CaCoSi2 [R-3m, rhombohedral] | r2SCAN | B_0: 95 GPa
Ca3Sc3AlSi2 [Fmmm, orthorhombic] | r2SCAN | crystal density: 2.43 g/cc | energy above the convex hull of competing phases: 110 meV per atom | energy of cohesion: 3.91 eV/atom | electronic DOS g(E_F): 0.49 per eV per atom
Sr2PtO3 [Ama2], (010) surface | r²SCAN+rVV10 | VBM depth below vacuum: 2.30 eV
Zr8O2N7 [P3m1, trigonal] | r2SCAN | calculated bandgap: 0.00 eV
(211)-oriented MgFe2Ir4Be surface [I4_1/amd, tetragonal] | r2SCAN | specific surface energy: 2.59 J m⁻²
Mg4Cd3Se2S5 [I-4m2, tetragonal] | r2SCAN | magnetic moment: 0.00 Bohr magnetons per atom
Ag15Ge2P15N32 [I-4], (101) surface | r2SCAN (remark: may be polar) | specific surface energy: 1.25 J m⁻²
Nb2FeAl3 [R-3m, rhombohedral] | r²SCAN, from the Fermi surface | average plasma frequency ω_p: 3.49 eV
PtSbTe [P2_13, cubic] | r²SCAN+rVV10 | atomic volume: 23.7 Å3/atom
ZnInS2Cl [I-4, tetragonal] | HSE06 | calculated bandgap: 3.02 eV
ordered AgHg2CdInTe0.5S4.5 [C2, monoclinic] | r2SCAN | ε_elec from r2SCAN: 8.22
LuIr4B4 [P42/nmc] | r2SCAN | crystal density: 15.44 g/cc | energy above the convex hull of competing phases: 54 meV per atom | energy of cohesion: 6.92 eV/atom | electronic DOS g(E_F): 0.37 per eV per atom
Ta2NbO7F [Cmmm, orthorhombic] | r2SCAN | calculated bandgap: 1.35 eV
Sr8Ca8Y7Ru8O45(BO3) [P1, triclinic] | HSE06 | calculated bandgap: 2.32 eV
Y5Pd2Cu2 [I4/mmm, tetragonal] | r2SCAN (remark: the magnetic order is undecided) | largest site-resolved magnetic moment: 0.24 Bohr magnetons | μ_0M: 0.07 T | abs((N_↑ − N_↓)/(N_↑ + N_↓)) at E_F: 13 % | E(lowest non-FM order) − E(FM): 5 meV per magnetic atom
ThCr2Si2-type PrCo2P2 | r2SCAN | modulus of rigidity: 66 GPa | Young's modulus: 166 GPa
Sc3Sb2Se [Immm] | r2SCAN | modulus of rigidity: 46 GPa | Young's modulus: 115 GPa
BaNiO2 [Pnma, orthorhombic] | r2SCAN | B_0: 84 GPa
Hf3CdB4Bi [P3m1, trigonal] | r2SCAN | atomic volume: 14.7 Å3/atom
(100)-oriented Rh3Pd4As10P4 surface [P2_1/c, monoclinic], slab: large | r2SCAN | E_ads of CO (r2SCAN): -0.72 eV
NiPtGe2 [Pmn21] | r2SCAN | B_0: 151 GPa
Li2Sc2Hf5N8 [P-3m1, trigonal] | r2SCAN | B_0: 210 GPa
Y2CI2 [R-3m], interstitial H | the study of a defect (r²SCAN+rVV10, against HSE06's band edges) | defect formation enthalpy at mid-gap E_F under the growth conditions most favourable to the defect: -0.08 eV
Hf4AsN4Te [P2/m], (111) surface | r2SCAN | work function Φ: 4.82 eV